r²SCAN+rVV10 run on Al1 Ga1 N2 (10-10) surface [P3m1] finished: specific surface energy = 2.3 J/m^2